Simulation summary

a shorted capacitor of wurtzite Al0.67Sc0.33N (0001) between Pt(111) electrodes, 8 cation planes thick, ordered alloy with zigzag chains of the rarer cation, fcc Pt strained to fit the film, abrupt single-domain model, with Mg in place of all the outermost cations at its top interface, polarized away from the top interface by r2SCAN+rVV10 (remark: not checked against measurements) -> out-of-plane polarization at the film center normalized to the bulk value 100 %
a shorted capacitor of tetragonal (P4mm) PbTiO3 (001) between Pd(001) electrodes, 17 cation planes thick, ending in PbO, fcc Pd strained to fit the film, abrupt single-domain model by r2SCAN+rVV10 (remark: not checked against measurements) -> out-of-plane polarization at the film center normalized to the bulk value 89 %
a shorted capacitor of tetragonal (P4mm) PbTiO3 (001) between Pt(001) electrodes, 16 cation planes thick, ending in TiO2 below and PbO above, fcc Pt strained to fit the film, abrupt single-domain model, polarized away from the top interface by r2SCAN+rVV10 (remark: not checked against measurements; a band edge is near the Fermi level in r2SCAN+rVV10, so carriers may spill into the film) -> out-of-plane polarization at the film center normalized to the bulk value 80 %
Al(001)/wz-AlN(0001)/Al(001) heterostructure under short-circuit conditions, single-domain film of 8 cation layers, abrupt interfaces, fcc-Al coherently strained to the film by r2SCAN+rVV10 (remark: not checked against measurements; an electrode reconstructed) -> out-of-plane polarization at the film center normalized to the bulk value 100 %